compound  symmetry  system  method  remark  result
lithium metathiogermanate  Cmc21  -  hybrid DFT (HSE06)  -  theoretical smallest direct band-gap energy Eg,dir 3.69 eV
In2AgAsSe2  Cc  -  DFT (r2SCAN)  -  formation energy from the elements -0.47 eV atom⁻¹
Ca5Ge3  I4/mcm  -  DFT (r2SCAN)  -  formation energy from the elements -0.74 eV atom⁻¹
ZnSnBiSb  R3m  -  RPBE  on (0001)  EDL capacitance calculated with the RPBE functional 14.1 μF/cm²; RPBE potential of zero charge U_PZC -0.72 V
lithium nitrate  R-3c  -  hybrid DFT (HSE06)  -  theoretical Eg 5.20 eV
ScAu2  I4/mmm  -  derived from r²SCAN, and from the RPA on the lowest face (on RPBE's orbitals, with r²SCAN's relaxation)  -  shear modulus times atomic spacing, normalized by the random-phase approximation (RPA) surface energy 9.3
Al4Fe3Mn  I4/mmm  (101) facet  DFT (r2SCAN)  -  surface energy per unit area 1.71 J m⁻²
Zr3Sc2N4  P-3m1  interstitial Li atom  DFT (r2SCAN)  -  Li–host binding energy for a single guest atom -2.72 eV; insertion voltage V_ins (one Li atom added) -2.72 V; volume occupied by a single inserted Li atom 10.8 Å3; net cell magnetic moment change ΔM for one added Li atom -3.7 μ_B
GeSbSe  C2/m  -  r²SCAN+rVV10  -  D_calc 5.34 g/cm^3; decomposition energy (negative if stable) 66 meV per atom; cohesion energy 3.28 eV atom⁻¹
tetragonal pentavanadium trisilicide  -  (102) facet  DFT (r2SCAN)  -  surface energy per unit area 2.61 J m⁻²
Ta3C  R-3m  -  DFT (PBEsol)  -  D_calc 15.55 g/cm^3; decomposition energy (negative if stable) 100 meV per atom; Fermi-level density of states 0.46 per eV per atom
CdHg3Te4  P-43m  element: Hg, temperature: 700, vacancies: 2  PET-MAD, by classical dynamics  an upper limit  log10 Hg self-diffusivity (or upper limit) in MD simulations with a universal machine-learned force field at T = 700 K and 2% Hg-site vacancy concentration -8.26 cm²/s
AuHf  P4/nmm  -  derived from r²SCAN, and from the RPA on the lowest face (on RPBE's orbitals, with r²SCAN's relaxation)  -  shear modulus times atomic spacing, normalized by the random-phase approximation (RPA) surface energy 10.2
Pb15Zr16VO48  P1  -  DFT (r2SCAN)  -  D_calc 7.70 g/cm^3; decomposition energy (negative if stable) 73 meV per atom; cohesion energy 6.15 eV atom⁻¹
Bi4GeS7  P-3m1  -  r²SCAN, over all directions  -  effective mass of electrons 0.28 m₀
Ag17Cu23  P1  interstitial N atom  DFT (r2SCAN)  -  N–host binding energy for a single guest atom -1.24 eV; volume occupied by a single inserted N atom 8.1 Å3; net cell magnetic moment change ΔM for one added N atom 0.00 μ_B
Sc5Sb3S  P63/mcm  -  DFT (r2SCAN)  -  V/N 21.3 A^3/atom
SnMg26Se27  Fm-3m  -  B3LYP  -  D_calc 4.14 g/cm^3; decomposition energy (negative if stable) 135 meV per atom
Ge3Si13  P1  Ni atom occupying a Ge lattice site  the study of a defect (r²SCAN, against HSE06's band edges)  -  formation energy of the defect with the Fermi level at mid-gap, under growth conditions that favour it 2.68 eV
α-europium(II) metaborate  -  -  hybrid DFT (HSE06)  the magnetic order is undecided  maximum local moment m_max 6.81 μ_B; saturation magnetic polarisation Js 0.93 T; energy of the lowest non-ferromagnetic order relative to the ferromagnetic state 0.0 meV per magnetic atom
Zr9O2N4  P-3c1  (11-23) facet  DFT (r2SCAN)  -  adsorption energy of the undissociated H2 molecule with the r²SCAN meta-GGA -0.43 eV
Ni5DyP2  Immm  -  DFT (r2SCAN)  -  bulk elastic modulus 179 GPa
Pt24Ca7LiO48  Cmmm  -  DFT (r2SCAN)  -  rigidity modulus 74 GPa; tensile modulus 198 GPa
WAl  Fd-3m  (221) surface  DFT (r2SCAN)  -  vacuum work function 4.65 eV